## AgAuCuGa2 (space group Fmm2)
DFT-LDA results
mean density of states in a window of roughly ±0.4 eV centred on EF: 0.292 states/eV per atom

## rock-salt InP (space group Fm-3m), Ca substituting for In, 1 in 16
r2SCAN meta-GGA results
a-axis lattice constant: 5.511 Å
doped-site bond distance d_avg, averaged over the 6 nearest neighbours: 2.883 Å
volumetric strain based on volume per atom: 1.015 %

## (11-20) InNi₃Mg₂ surface (space group P6₃/mmc, #194), t_film = 7.6 Å
r²SCAN+rVV10 results
WF: 3.9 eV

## Ru₇Ge₂Si₅ (space group P4/mmm, #123), gallium at the silicon position (GaSi) (site 2 of 3), Ga doping level: 20%
HSE06 hybrid DFT results
mean density of states in a window of roughly ±0.4 eV centred on EF: 0.163 states/eV per atom

## (100) AgMg₂BaSi surface (space group I4mm, #107), t_film = 9.1 Å
vdW-DF2 results
theoretical band gap: 0.0 eV

## CrTi2MoN4 (space group P3m1), (11-20) surface, 7.0 Å film
DFT-LDA results
WF: 4.1 eV

## (100) AlCu₂BSe₄ surface (space group I-4, #82), t_film = 13.4 Å
HSE06 hybrid DFT results
electron affinity (EA): 4.8 eV

## Pb₅Ba₃ (space group Cmcm, #63), gallium at the lead position (GaPb) (11-fold site), on 1 of 20 sublattice sites
r2SCAN meta-GGA results
a-axis lattice constant: 11.31 Å
unit-cell edge length b: 9.219 Å
c: 11.41 Å
doped-site bond distance d_avg, averaged over the 11 nearest neighbours: 3.556 Å
volumetric strain based on volume per atom: -0.519 %

## V (space group Pm-3n), (001) surface, 6.5 Å film
DFT (PBEsol) results
surface energy: 2.9 J/m²
experimental value: V (bcc, Im-3m): mean surface energy = 2.5 J/m²

## Ba2SrCa (space group Cm), Hf substituting for Ca, 1 in 9
rev-vdW-DF2 results
remark: doubtful: it includes the strain energy of another functional's geometry
substitution energy: 2.8 eV

## (001) Cu₅Pt₆As surface (space group Immm, #71), t_film = 11.8 Å
BEEF-vdW results
remark: doubtful: it includes the strain energy of another functional's geometry
surface energy: 1.7 J/m²

## γ-AlTi, copper at the aluminum position (CuAl), on 1 of 16 sublattice sites
DFT (PBEsol) results
mean density of states in a window of roughly ±0.4 eV centred on EF: 0.915 states/eV per atom